Computed values

B₂TeO₆ [P1̄] | r2SCAN+D4 | bulk modulus B0: 50 GPa
Mo₂N [C2/m] | r²SCAN | bulk modulus B0: 319 GPa; vs measured: Mo2N (phase not stated): bulk modulus = 301 GPa
CdNiSi₂O₆ [C2/c] | r2SCAN+U | bulk modulus B0: 108 GPa
Co₅Ge [P3̄m1] | r²SCAN | bulk modulus B0: 186 GPa
Sr₃Th₆Sn₂Bi₃Sb₄ [P31m] | r2SCAN+rVV10 | bulk modulus B0: 58 GPa
Sc2FeCo3 [R-3m] | r²SCAN | bulk modulus B0: 138 GPa
ThTiN₂ [Pnma] | r²SCAN | bulk modulus B0: 218 GPa
Sc₃HfZrCN₄ [R3m] | r²SCAN | bulk modulus B0: 229 GPa
LiCa₂ICl₄ [P1̄] | r2SCAN+rVV10 | bulk modulus B0: 16 GPa
Ca₅Sb₃ [P6₃/mcm] | r²SCAN | bulk modulus B0: 39 GPa
Hf₆TiN₈ [P6₃mc] | r²SCAN | bulk modulus B0: 250 GPa
Ti₅V₄C₆ [C2/m] | r²SCAN | bulk modulus B0: 211 GPa